Simulation summary

We ran r2SCAN+rVV10 on a (001) superlattice of perovskite CaTiO3 and CaZrO3 (1 and 1 cation planes in turn, stress-free) (remark: not checked against measurements) and found that its E_form from 0.5 perovskite-type CaTiO₃ and 0.5 perovskite-type CaZrO₃ is 77.2 meV per formula unit.